{"formula": "non-crystalline SiCN hydrogenated to 39 at.% H (cell formula Si₃₆N₂₂C₂₈H₅₄)", "case": "reaction Si-H + H2S → Si-SH + H2 of one molecule with one Si-H bond, local environment of one 1.49 Å bond selected for an energetically low transition state: target Si linked to 1 H, 2 N and 1 C, outgoing H to 1 Si", "xc": "r²SCAN on r²SCAN+rVV10 geometries", "remark": "not checked against measurements; the glass is a bond-switching model", "energy of the unreacted molecule adjacent to the bond vs. the isolated molecule and guest-free glass [eV]": -0.21}
{"formula": "Si₂₇C₁₈O₄₅H₅₄ model of organosilicate glass (SiCOH) with a methyl-to-silicon ratio of 2:3", "case": "reaction Si-O + H2 → Si-H + H-O of one molecule with one Si-O bond, single site chosen for a low-energy transition state: bond length 1.64 Å, Si under attack with 3 O and 1 C neighbors, departing O with 2 Si neighbors and a bond angle of 127°", "xc": "r²SCAN+rVV10", "remark": "not checked against measurements; the glass is a bond-switching model", "energy of the unreacted molecule adjacent to the bond vs. the isolated molecule and guest-free glass [eV]": 0.06}